Compound, System, Theory, Remark, "Core-level C 1s binding energy (from the vacuum level of the adsorbate-free surface, calibrated to one measured line) [eV]"
"hydroxylated m-HfO2(-111) termination (per nm²: 2.3 terminal OH, 2.3 μ-OH, 2.3 H2O)", "C atom (bonded to 3 H and N; one of 4 alike) of intact adsorbed Hf(NEtMe)4, surface coverage 0.76 nm⁻²", PBEsol ΔSCF on r²SCAN+rVV10 geometries, "its lab check passed, but had no case like this; at best metastable, as a reacted form is lower; a bond of the surface opens", 289.88
α-cristobalite SiO2(101) with 4.9 single silanols per nm², "C atom (in C10H10LaO3; bonded to H and 2 C; C-C 1.38 to 1.42 Å) of the adsorbed product of the step O-La(C5H5)2* + O3 → O-La(C5H5)(C5H5O3)* (earlier: LaCp3 binds at O-H and loses Cp as CpH), coverage 0.61 per nm²", HSE06 ΔSCF on r²SCAN+rVV10 geometries, "its lab check passed, but had no case like this; the product may have lower forms; less sure, as electrons probably drifted into a level that the hole pulls down", 290.08
"hydroxylated monoclinic ZrO2(001), with 7.5 bridging OH per nm²", "C atom (in C5H7O2; bonded to O and 2 C; one of 2 alike) of reacted acetylacetone (enol) (split into C5H7O2 (on Zr) and H (on O)), coverage 0.93 per nm²", HSE06 ΔSCF on r²SCAN+rVV10 geometries, "its lab check passed, but had no case like this; other products may be lower", 291.98
clean (0001) surface of β-Si3N4, "C atom (bonded to 3 H and Si; one of 3 alike) of intact adsorbed SiHMe3, surface coverage 0.67 nm⁻²", PBEsol ΔSCF on r²SCAN+rVV10 geometries, "its lab check passed, but had no case like this; the surface is metastable, as it has a lower form; at best metastable, as a reacted form is lower", 290.11